{"formula": "BaNiRuGe2", "sg": "I-4m2, tetragonal", "case": "(100) surface plane, 8.1 Å thick film", "xc": "DFT-LDA", "calculated VBM–CBM gap [eV]": 0.00}
{"formula": "LaYAsSb", "sg": "R3m", "case": "(11-20) surface, 10.8 Å film", "xc": "r2SCAN meta-GGA", "calculated VBM–CBM gap [eV]": 0.00}
{"formula": "Cu3AgP4Se4", "sg": "Pm, monoclinic", "xc": "HSEsol", "calculated VBM–CBM gap [eV]": 0.00}
{"formula": "BaSr", "case": "(10-10) film, about 11 Å thick, with Ca for the outermost Ba", "xc": "rMS-RPBEl", "calculated VBM–CBM gap [eV]": 0.00}
{"formula": "BaPdInSn2", "case": "thin (100)-oriented layer, ~10 Å thick, indexed on the ordered crystal's axes, outermost In replaced by Cd", "xc": "HSE12s+SOC", "calculated VBM–CBM gap [eV]": 0.00}
{"formula": "Ba4Zn3F14", "sg": "P-62m, hexagonal", "xc": "GLLB-SC", "calculated VBM–CBM gap [eV]": 8.74}
{"formula": "NiAuIn2", "sg": "P-3m1", "xc": "HSE06 hybrid DFT", "calculated VBM–CBM gap [eV]": 0.00}
{"formula": "Ni5Ga2Sb", "sg": "I4/mmm, tetragonal", "xc": "HSE06 hybrid DFT", "calculated VBM–CBM gap [eV]": 0.00}
{"formula": "La4Ag3Cu", "sg": "P4/mmm, tetragonal", "case": "(110) surface plane, 5.2 Å thick film", "xc": "HSE03", "calculated VBM–CBM gap [eV]": 0.00}
{"formula": "Hf2TiMoN2", "sg": "Amm2, orthorhombic", "case": "(010) surface plane, 14.9 Å thick film", "xc": "HSE06 hybrid DFT", "calculated VBM–CBM gap [eV]": 0.00}
{"formula": "SnGeC4Si2", "sg": "I-4, tetragonal", "xc": "HSE06 hybrid DFT", "calculated VBM–CBM gap [eV]": 2.34}
{"formula": "SrRuSi2", "sg": "P2_1/m, monoclinic", "xc": "HSE06 hybrid DFT", "calculated VBM–CBM gap [eV]": 0.00}
{"formula": "CdSnGe2O6", "sg": "C2/c, monoclinic", "xc": "BLYP", "calculated VBM–CBM gap [eV]": 1.38}
{"formula": "Ag2HgGeSe4", "sg": "I-42m", "case": "(100) surface, 8.8 Å film", "xc": "HSE06 hybrid DFT", "calculated VBM–CBM gap [eV]": 1.07}
{"formula": "Y4ScCu5", "sg": "P4/mmm", "case": "(101) surface, 13.3 Å film", "xc": "DFT (PBEsol)", "calculated VBM–CBM gap [eV]": 0.00}
{"formula": "Ga2AlAsS3", "sg": "Cm, monoclinic", "xc": "r2SCAN meta-GGA", "calculated VBM–CBM gap [eV]": 1.48}